Computed values

With ωB97M-V/C-PCM//B3LYP-D4, we obtain for the wet-etch reaction in which aqueous F⁻ breaks the Si-Si bond of silicon modeled as a Si(SiH3)F2-SiH3 cluster (cluster-continuum, 1 added explicit waters, etchant at 1 M, addition–elimination via an adduct) (remark: this method missed its lab check; with so few waters the separated reactants lie too high, so the etchant seems too reactive) a G_rel of the reactant complex (RC) at 25 °C, with the infinitely separated reactants set to zero of 30.2 kJ/mol, a Gibbs energy change from the separated reactants to the first intermediate (adduct) at 25 °C of -56.0 kJ/mol, a relative free energy of the bond-cleaved second intermediate bearing a new group on its center (25 °C, sum of isolated reactants set to zero) of 2.1 kJ/mol and a Gibbs free energy of the product complex relative to the separated reactants at 25 °C of -172.4 kJ/mol.
Calculations on the aqueous oxidation of the Si-Si bond of SiH3-SiH3 (a cluster model of silicon) by peracetic acid with HF (3 more explicit waters, c(etchant) = 1 mol/L, etchant preassembled, oxidation in one step) with LC-ωPBE-D3(BJ)/SMD//B3LYP-D4 (remark: this method missed its lab check) yield a G_rel of the reactant complex (RC) at 25 °C, with the infinitely separated reactants set to zero of 25.5 kJ/mol.